Calculated properties

Q: What does r2SCAN+SOC + Boltzmann transport with a constant relaxation time give for delta-TaN (at the r2SCAN equilibrium geometry) (remark: the same calculation in r2SCAN missed its lab check on Hall coefficients for a constant mean free path; the lattice has imaginary phonons at 295 K in one or more functionals)?
A: The normal Hall coefficient at 295 K (low field, negative for n-type conduction) is -0.522 ×10⁻¹⁰ m³/C.

Q: What does r2SCAN + Boltzmann transport with a constant mean free path give for Zn2Ba [C2/c, no. 15] (DFT structure at the r2SCAN level, a axis longest and c shortest) (remark: this method missed its lab check; in the main functional it relaxed into a higher symmetry; the mean Hall coefficient's sign depends on the scattering that is assumed; the bands' parts of the mean Hall coefficient nearly cancel, so unequal scattering could change even its sign)?
A: The ordinary R_H at 295 K (low-field limit, directional average, negative if electron-like) is -3.60 ×10⁻¹⁰ m³/C.

Q: What does LAK + Boltzmann transport with a constant relaxation time give for V3GeC [Cmcm, no. 63] (geometry optimized at the r²SCAN level, axis convention a < c < b) (remark: the same calculation in r2SCAN missed its lab check on Hall coefficients for a constant mean free path; so anisotropic that a polycrystal's value can lie far from the mean)?
A: The ordinary low-field Hall coefficient R_H for B ∥ a at 295 K (negative for electrons) is -1.73 ×10⁻¹⁰ m³/C, the ordinary R_H (B ∥ b, B → 0, 295 K) is -0.566 ×10⁻¹⁰ m³/C, the R_H (ordinary, B → 0, B ∥ c, T = 295 K, negative if electron-like) is -8.10 ×10⁻¹⁰ m³/C and the ordinary R_H at 295 K (low-field limit, directional average, negative if electron-like) is -3.46 ×10⁻¹⁰ m³/C.

Q: What does r2SCAN + Boltzmann transport with a constant relaxation time give for CsCl-type RhIn [Pm-3m] (r2SCAN structure) (remark: this method missed its lab check on Hall coefficients for a constant mean free path; the lattice has imaginary phonons at 295 K in one or more functionals; the mean Hall coefficient's sign depends on the scattering that is assumed)?
A: The normal Hall coefficient at 295 K (low field, negative for n-type conduction) is 1.81 ×10⁻¹⁰ m³/C.

Task: estimate the HSE06 + Boltzmann transport with a constant mean free path result for ZrCo6Ge6 [P6/mmm] (r2SCAN structure) (remark: the same calculation in r2SCAN missed its lab check; so anisotropic that a polycrystal's value can lie far from the mean).
Answer: ordinary low-field Hall coefficient R_H for B ∥ a at 295 K (negative for electrons) 0.226 ×10⁻¹⁰ m³/C, R_H (ordinary, B → 0, B ∥ c, T = 295 K, negative if electron-like) 5.20 ×10⁻¹⁰ m³/C and ordinary R_H at 295 K (low-field limit, directional average, negative if electron-like) 1.88 ×10⁻¹⁰ m³/C

Q: What does HSE06 + Boltzmann transport with a constant relaxation time give for half-Heusler BiCuMg (at the r2SCAN equilibrium geometry) (remark: the same calculation in r2SCAN missed its lab check on Hall coefficients for a constant mean free path)?
A: The normal Hall coefficient at 295 K (low field, negative for n-type conduction) is -0.163 ×10⁻¹⁰ m³/C.

Q: What does LAK + Boltzmann transport with a constant mean free path give for C16 NiZr2 (at the r2SCAN equilibrium geometry) (remark: the same calculation in r2SCAN missed its lab check; the mean Hall coefficient's sign depends on the scattering that is assumed)?
A: The ordinary low-field Hall coefficient R_H for B ∥ a at 295 K (negative for electrons) is 3.11 ×10⁻¹⁰ m³/C, the R_H (ordinary, B → 0, B ∥ c, T = 295 K, negative if electron-like) is -0.831 ×10⁻¹⁰ m³/C and the ordinary R_H at 295 K (low-field limit, directional average, negative if electron-like) is 1.80 ×10⁻¹⁰ m³/C.

Task: estimate the r2SCAN + Boltzmann transport with a constant relaxation time result for B2 RhLu (at the r2SCAN equilibrium geometry) (remark: this method missed its lab check on Hall coefficients for a constant mean free path; the mean Hall coefficient's sign depends on the scattering that is assumed).
Answer: normal Hall coefficient at 295 K (low field, negative for n-type conduction) 2.24 ×10⁻¹⁰ m³/C